{"formula": "ordered AlSb0.4As0.6", "sg": "Cm", "xc": "HSE06", "remark": "doubtful", "directional harmonic mean hole mass ⟨1/m_h*⟩⁻¹ [m_e]": 0.249}
{"formula": "Ca3Zn3BiAs2H3", "sg": "R3", "xc": "PBEsol+D3", "directional harmonic mean hole mass ⟨1/m_h*⟩⁻¹ [m_e]": 0.553}